DFT results

1. Fm-3m ZrN(100) on F-43m DyNiSb(100): r2SCAN+rVV10 shortest nearest-neighbor distance across the interface 1.91 Å, interface dipole -1.26 eV
2. NaI(100) on a Ca₂V₂O₇(101) substrate: r2SCAN+rVV10 work of separation W_sep 0.318 J/m², shortest nearest-neighbor distance across the interface 2.29 Å, interface dipole 0.428 eV
3. TiC(100) on a RbHgF₃(100) substrate: r2SCAN+rVV10 with HSE06 band edges (remark: this method failed a lab check: a barrier's change between two metals on one substrate) n-type SBH 0.0260 eV, p-type SBH 2.20 eV
4. R-3c Al2O3(01-12) on I-42d SiO2(100), fit 2: r2SCAN+rVV10 with HSE06 band edges valence-band edge of the film above that of the substrate 1.05 eV, conduction-band edge of the film above that of the substrate 1.42 eV
5. h-tungstia (P6/mmm): hybrid DFT (HSE06) calculated minimum vertical gap between the valence and conduction bands 2.52 eV; vs measured: WO3 (P21/c): smallest direct gap 3.5 eV (direct optical gap, photoelectrochemical)
6. In(001) on a ZnF₂(100) substrate: r2SCAN+rVV10 with HSE06 band edges (remark: this method failed a lab check: a barrier's change between two metals on one substrate) n-type SBH 0.730 eV, p-type SBH 5.42 eV
7. interface between Y₃Ta and amorphous HfO₂: r2SCAN with HSE06 band edges (remark: a learned potential made the glass; doubtful) p-type SBH 4.46 eV
8. TbHg(111) on an AlN(0001)A substrate, fit 3: r2SCAN+rVV10 with HSE06 band edges (remark: this method failed a lab check: a barrier's change between two metals on one substrate; 4f levels left out) n-type SBH 2.90 eV, p-type SBH 2.74 eV